Simulation summary

Calculations on the surface step SiH3OC(CH3)(CHC(CH3)(O))* → SiH2OC(CH3)(CHC(CH3)(O))* + H* on the Cu(111) surface with harmonic transition-state theory on r2SCAN+rVV10//rev-vdW-DF2 (remark: the same calculation in rev-vdW-DF2 missed its lab check on barriers; a lower, chelated state may have been missed; it probably has a faster way to split) yield a lg(k_fwd/s⁻¹) at 200 °C of 12.7, a lg(k_fwd/s⁻¹) at 300 °C of 12.6 and a lg(k_fwd/s⁻¹) at 400 °C of 12.6.
Calculations on the Li_Al defect in zinc-blende aluminium arsenide (F-43m) with hybrid DFT (HSE06) yield a (−/2−) thermodynamic transition level above the valence band edge of 0.70 eV and a (−/2−) thermodynamic transition level below the conduction band edge of 1.39 eV.
Calculations on gaseous TiF2Cl⁻ (triplet, anion of: chlorodifluorotitanium) with ωB97X-D3(BJ) (remark: a ground state's spin is unsure) yield a harmonic normal-mode frequency no. 1 of 6 counted from the lowest of 92 cm⁻¹, a harmonic normal-mode frequency no. 2 of 6 counted from the lowest of 112 cm⁻¹, a harmonic normal-mode frequency no. 3 of 6 counted from the lowest of 144 cm⁻¹, a harmonic normal-mode frequency no. 4 of 6 counted from the lowest of 329 cm⁻¹, a harmonic normal-mode frequency no. 5 of 6 counted from the lowest of 545 cm⁻¹ and a harmonic normal-mode frequency no. 6 of 6 counted from the lowest of 599 cm⁻¹.
With B2GP-PLYP-D3(BJ)//ωB97X-D3(BJ), we obtain for the gas-phase dissociative ionization e⁻ + SiMe2(OSiH3) → SiMe(OSiH3)⁺ + CH3 + 2 e⁻ (remark: not checked against measurements) an E_th (thermochemical, 0 K) of 10.09 eV.
With PBE0-D3(BJ)//ωB97X-D3(BJ), we obtain for the gas-phase dissociation SeMe(vinyl) → Se(vinyl) + CH3 (remark: not checked against measurements) a bond dissociation energy D_0 of 2.57 eV.
With r2SCAN+rVV10, we obtain for the etch step (*Si)2(*SiH)SiF + HF(g) → (*Si)(*SiH)SiF2 + *SiH (HF breaking the Si-Si back bond; biaxially strained by -2%) on Si(100)-(2×1):H with one H per dimer atom (cell area 1.14 nm²) a Si-F distance at the transition state (a bond that the reaction forms) of 1.94 Å, a Si-H distance at the transition state (a bond that the reaction forms) of 1.79 Å, a fluorine–hydrogen separation in the transition state for the bond that breaks of 1.15 Å, a TS bond distance of the Si–Si bond cleaved in the reaction of 2.68 Å and a lower bound on the wavenumber of the unstable (imaginary) mode at the TS of 833 cm⁻¹.
Calculations on the O_i defect in baddeleyite (zirconium oxide) (most stable configuration of each charge state) with DFT (r2SCAN) (remark: not checked against measurements) yield a (0/2−) thermodynamic transition level above the valence band edge of 1.67 eV, a pressure dependence of the (0/-2) level above E_V, d(E_T − E_V)/dP of -1 meV/GPa and a rate of change with pressure of E_C − E_T for the (0/-2) level of 1 meV/GPa.
With LAK on r2SCAN geometries, we obtain for an O atom (bonded to 2 Ga and 1 Zn; 3.14 Å from the defect) at an O vacancy holding one H (charge +1; as H on metal; the missing O was bonded to 2 In and 2 Zn; nearest metals Zn at 2.0 Å, Zn at 2.0 Å, In at 2.1 Å, Zn at 3.2 Å and Ga at 3.3 Å) in amorphous InGaZnO4 (cooled at 270 K/ps) (remark: such values missed their lab check; a learned potential made the glass; includes a lasting rearrangement of the glass) a C_Q (e²qQ/h) of ¹⁷O of 5.06 MHz.
With PBEsol on r2SCAN geometries, we obtain for one impact of a neutral 14.3 eV Xe atom on bare Pt(111) slab (incident angle 45° (0° = normal), undeflected path 0.88 Å from one Pt and 1.29 Å from a second, both in the topmost layer, sample at 0 K, frame with the highest force on the projectile) (remark: not checked against measurements; one trajectory, not a mean) an E_pot − E_pot(slab at rest, projectile at ∞) of 6.21 eV.
Calculations on interstitial Br diffusion in zinc-blende Si0.5Ge0.5 (F-43m) (an ordered alloy, path: the lowest for long-range travel, charge -1) with DFT (r2SCAN) (remark: a rival form or path lies close; not checked against measurements) yield an activation energy for migration under hydrostatic strain, volume change -1.5% of 1.369 eV, an activation energy for migration under hydrostatic strain, volume change +1.5% of 1.337 eV, a lowest migration barrier over all orientations under -2% biaxial strain in the (001) plane of 1.267 eV, a lowest migration barrier over all orientations with uniaxial stress along [110] giving -1% strain of 1.349 eV and a lowest migration barrier over all orientations with uniaxial stress along [110] giving +1% strain of 1.365 eV.
With r2SCAN + T-matrix and Boltzmann transport, we obtain for the Cr_C defect in cubic diamond (carbon) (charge state 0, 2 unpaired spins, defect concentration 1e20 cm⁻³) (remark: this method missed its lab check; leaves out scattering by the defect's spin or reorientation) a mode-averaged phonon-defect scattering rate at ν = 4 THz of 1.6 ns⁻¹, a mode-averaged phonon-defect scattering rate at ν = 6 THz of 39 ns⁻¹, a mode-averaged phonon-defect scattering rate at ν = 8 THz of 480 ns⁻¹, a mode-averaged phonon-defect scattering rate at ν = 12 THz of 69 ns⁻¹, a mode-averaged phonon-defect scattering rate at ν = 16 THz of 150 ns⁻¹ and a mode-averaged phonon-defect scattering rate at ν = 24 THz of 110 ns⁻¹.
With RPBE on r2SCAN geometries, we obtain for the Ag_Al defect in NiAl (nickel monoaluminide) (Pm-3m) (rich limits from the elemental reference phases or the onset of spontaneous vacancy formation, neglecting secondary compound phases) (remark: not checked against measurements) a dissolution energy of Ag from bulk Ag (Ni-rich) of 0.47 eV and a dissolution energy of Ag from bulk Ag (Al-rich) of 1.51 eV.
Calculations on an N atom (in C6H14N; bonded to 2 C, and to 2 Mo of the surface) of the adsorbed product of the step SiH3(NiPr2) → SiH3* + NiPr2* on clean (110) surface of molybdenum (0.89 nm⁻² coverage) with PBEsol ΔSCF on r2SCAN+rVV10 geometries (remark: its lab check passed, but had no case like this; the product may have lower forms) yield a N 1s binding energy (referenced to the Fermi level, calibrated to one measured line) of 398.35 eV.
Calculations on the reaction Si-H + HCl → Si-Cl + H2 of one molecule with one Si-H bond in hydrogenated amorphous silicon carbide (a-SiC:H, 42 at.% H, Si40C44H60 cell) (at one 1.49 Å bond picked for a low transition state and for a low product, with the attacked Si bonded to 1 H and 3 C, and the leaving H to 1 Si) with r2SCAN+rVV10 (remark: the glass is a bond-switching model) yield a zero-point energy correction to the pre-reaction complex energy (relative to the free gas and the empty glass) of 0.05 eV, a ZPE correction to the TS energy (relative to the gas-phase molecule and the empty glass) of 0.00 eV and a ZPVE correction to the reaction energy (free molecule and guest-free glass as reactants, by-product released to the gas phase) of -0.10 eV.
With ωB97X-D3(BJ), we obtain for the gas-phase reaction Hf(CH3)2Cp2 + Si(O)(OSiH3)2 → Hf(OSi(CH3)(OSiH3)2)(CH3)Cp2 (second reactant: a molecular model of a silanone, which is an Si=O; surface modeled: silica) a Hf–C interatomic distance for the bond that reacts in the first reactant of 2.25 Å, a Mayer bond order of the reacting Hf-C bond in the first reactant of 1.07 and a Hirshfeld charge of Hf in the first reactant of 0.53 e.
Calculations on the B_C defect in 4H-carborundum (at a cubic (k) C lattice site, total spin moment 2 μB in the +1 charge state and 1 μB in the 0 charge state) with DD-r2SCAN + one-dimensional multiphonon theory with HSE06 coupling (remark: such values missed their lab check badly, and real capture can be far faster) yield a hole capture cross section by direct multiphonon emission at 300 K for the defect in charge state 0 of 1.9e-14 cm².